Calculated properties

La4Ni3RuSi4 in P-4m2
functional: r2SCAN
nearest neighbours (Ni–Si): 2.36 Å
nearest neighbours (Ru–Si): 2.40 Å
nearest neighbours (La–Ni): 3.01 Å

Pb2Ga2S5 in Pbca
functional: r2SCAN
nearest neighbours (Ga–S): 2.24 Å
nearest neighbours (Pb–S): 2.84 Å